Computed values

Task: estimate the r²SCAN+D3(BJ) result for rhombohedral SrAlInSnO6 (space group R3, #146) ((11-20) biaxial strain, ε = +1%).
Answer: mean clamped-ion dielectric constant 3.197 and n_avg (long-wavelength limit, mean over directions) 1.788

Q: What does HSE06 give for monoclinic V2Pd8NiRu (space group C2/m, #12) (ε_[010] = +2.4%, uniaxial)?
A: The theoretical band gap Eg is 0.0 eV.